First-principles data

Within HSE, ScHfRu2 (Immm) is found to have a cell volume per atom of 16.4 Å³ per atom.

Within mBEEF, HfZrB₄ (Pmmm, no. 47) is found to have an enthalpy of formation of -1.02 eV/atom.

Cs₂Rb₂AuI₃ (Cmmm, no. 65) was studied in rMS-RPBEl, where its CBM effective mass equals 0.94 m₀.

Within Stillinger-Weber (force field), Cd₃Zn₂STe₄ (R3m, no. 160) is found to have an elastic stiffness c44 of 20.55 GPa, a polycrystalline Poisson's ratio ν (Hill average) of 0.303, a polycrystalline longitudinal elastic wave velocity vl of 3.773 km/s, a vt (polycrystal) of 2.006 km/s and a Debye temperature ΘD from the average sound velocity of 215.4 K.